Crystal & Case & Theory & Remark & log10 k_fwd (k_fwd in s⁻¹, adsorbed reactant) at 250 °C \\
\hline
dehydrated surface of amorphous SiO₂ bearing strained, exposed Si centers and 1.4 free OH groups per square nanometer & reaction Ru(tmm)(CO)3 → Ru(tmm)(CO)2* + CO (Ru(tmm)(CO)3 = tricarbonyl(trimethylenemethane)ruthenium) at a full inhibitor layer of aniline (bound by aniline → C6H6N* + H*; 1.4 per nm²), 1.45 nm² supercell, gas pressure 10 Pa & transition-state theory on rev-vdW-DF2//r2SCAN+rVV10 & not checked against measurements; an unconfirmed saddle; one patch of a glass that a learned potential made; the slab has a lower form; with estimated vibrations & -4.4 \\